Computed values

## tetragonal CePdAl$_3$
r²SCAN results
electrons per atom (filled shells, Al 3p): 2.1
band centre from the Fermi level (filled shells, Al 3p): -2.71 eV

## HgPuV$_2$O$_8$ (C2/m)
r²SCAN results
volume: 16.9 Å³ per atom

## WPd$_6$Cu$_5$ (Cmmm)
r²SCAN results
colour CIELAB (L*): 86
colour CIELAB (a*): 0.00
colour CIELAB (b*): 3
colour CIELAB (C*): 3

## BiInSe$_3$ (Cmc2$_1$)
r²SCAN shifted to the HSE06 gap with spin–orbit coupling results
refractive index at 589 nm (along a): 4.67
refractive index at 589 nm (along b): 4.36
refractive index at 589 nm (along c): 4.12

## ZrCuSi$_2$ (I4/mmm)
r²SCAN results
field gradient Vzz (Zr): 3.60 ×10²¹ V/m²
field gradient's asymmetry (Zr): 0.00
quadrupole coupling size (Zr): 15.3 MHz
highest NQR line (Zr): 4.59 MHz
field gradient Vzz (Cu): 1.54 ×10²¹ V/m²
field gradient's asymmetry (Cu): 0.00

## Ni$_5$SnS (P4/mmm)
r²SCAN results
states at the Fermi level per eV per atom of its element (Ni 3d): 0.67
states at the Fermi level per eV per atom of its element (Sn 5s): 0.036
states at the Fermi level per eV per atom of its element (Sn 5p): 0.39
states at the Fermi level per eV per atom of its element (S 3p): 0.33

## RbMgMnBr$_5$ (C2/c)
r²SCAN+U+rVV10 results
electrons per atom (filled shells, Rb 4p): 6.0
band centre from the valence band top (filled shells, Rb 4p): -9.07 eV
electrons per atom (filled shells, Mn 3d): 5.2
band centre from the valence band top (filled shells, Mn 3d): -2.80 eV
electrons per atom (filled shells, Br 4p): 5.7
band centre from the valence band top (filled shells, Br 4p): -1.44 eV

## TaV$_2$P (Cmcm)
r²SCAN results
shear modulus: 120 GPa
Young's modulus: 307 GPa
Poisson ratio: 0.27
density: 9.39 g/cm³
hydrostatic bulk modulus: 227 GPa
universal anisotropy index: 0.05

## Hf$_3$Ir$_2$AuAl$_3$ (P-62m)
r²SCAN results
electrons per atom (filled shells, Al 3p): 2.4
band centre from the Fermi level (filled shells, Al 3p): -3.64 eV

## CaLa$_2$Pd$_4$Al$_3$ (P-4m2)
r²SCAN results
quadrupole coupling size (La): 29.3 MHz
highest NQR line (La): 5.82 MHz

## BaRh$_2$Sb$_2$ (P4/nmm)
r²SCAN results
interband ε2 (3 eV): 5.7
interband ε2 (5 eV): 8.5

## Li2Al2SeS3 (C2)
r²SCAN results
elastic constant (C11): 84.1 GPa
elastic constant (C12): 37.9 GPa
elastic constant (C13): 25.4 GPa
elastic constant (C22): 67.6 GPa
elastic constant (C23): 31.9 GPa
elastic constant (C33): 81.3 GPa

## CaAu11Si (C2/m)
r²SCAN results
reflectance (450 nm): 51 %
reflectance (550 nm): 65 %
reflectance (633 nm): 70 %
reflectance (650 nm): 70 %

## RbCrUO$_6$(NO$_3$) (P2$_1$/c)
r²SCAN results
mean electron effective mass: 15.00 electron masses

## Sr$_3$LaMn$_4$O$_{12}$ (P-42m)
r²SCAN+U results
density: 5.99 g/cm³

## Rb5KF5 (C2/m)
r²SCAN+rVV10 results
formation energy: -2.59 eV per atom